Computed values

1. WRe2Al (Fm-3m): r2SCAN TDDFT absorption depth at 30.4 nm 40.8 nm, TDDFT absorption depth at 58.4 nm 6.8 nm, reflectance at a wavelength of 30.4 nm from time-dependent density functional theory 0.11 %, reflectance at a wavelength of 58.4 nm from time-dependent density functional theory 29.6 %
2. Ra2BeF6 (P-3m1): r2SCAN volume per atom 14.2 Å3/atom
3. PtSi2 (Fm-3m): r2SCAN heat of formation -0.43 eV atom⁻¹
4. VRh (Cmmm): PBEsol resistivity ρ at 300 K 22.6 uOhm cm
5. Be2BrF3 (P2_1): the study of doping limits (r2SCAN, against HSE06's band edges) p-type doping limit above the VBM 1.40 eV, n-type pinning energy below the CBM 1.31 eV
6. CsBaBi6 (R-3m): r2SCAN, from the Fermi surface directionally averaged Drude plasma energy 2.82 eV
7. LaBiO2Te (P4/nmm): r2SCAN optical dielectric constant 9.35
8. CsLi2As (Pmmn): HSE06 calculated min. direct gap 1.42 eV
9. KCu2Sb4 (Fddd): r2SCAN+rVV10 density ρ 5.42 g/cc, energy relative to the most stable decomposition products 76 meV atom⁻¹, cohesion energy 3.00 eV atom⁻¹, density of states at the Fermi level 0.23 per eV per atom
10. LiSb3O4Br2 (P1): G0W0@r2SCAN (with r2SCAN's spin-orbit coupling added) calculated spin-orbit-corrected G0W0 minimum direct gap 4.17 eV, calculated G₀W₀+SOC gap difference Eg(direct) − Eg(fundamental) 0.33 eV
11. Tl4TiO4 (I41/a): r2SCAN volume per atom 25.0 Å3/atom
12. AlB2-type TaB2 (P6/mmm): phonons alone in r2SCAN, at 300 K mean free path of conduction electrons at 300 K with the r2SCAN meta-GGA 5.6 nm
13. RbTaWO6 (P41): r2SCAN energy relative to the most stable decomposition products -25 meV atom⁻¹
14. Li6MgO4 (R-3m), temperature: 300, bands: hse06, carriers: holes, doping: 19: r2SCAN's bands fitted to HSE06's (with spin-orbit coupling) HSE06+SOC band gap of the bands used 6.87 eV
15. CaYbRhH6 (F-43m): PBEsol net spin moment 0.00 μB/atom
16. La6Ge2I7 (C2/m): r2SCAN+rVV10 maximum Drude plasma frequency 2.83 eV, plasma frequency anisotropy ωp,max/ωp,mid 3.2